Simulation summary

Task: estimate the vdW-DF3-opt1 result for BeCdSSe [Pmm2].
Answer: atomic volume 20.4 Å³ per atom

Q: What does PET-OMat-S (machine-learned potential) give for YCaAsS [R3m]?
A: The bulk modulus is 60 GPa.

Q: What does TM give for phi-AgIn2 [I4/mcm] (-4.5% biaxial strain in the (110) plane, other dimensions held)?
A: The average DOS within approximately ±0.2 eV of the Fermi level is 0.355 states/eV per atom, the ΔE vs. the undeformed cell is 46.30 meV/atom and the avg. in-plane stress (+ = tension) is -8.859 GPa.

Task: estimate the DFT-LDA result for CsH2I [Pmmn] (+0.8% (001) biaxial strain).
Answer: atomic volume 27.7 Å³ per atom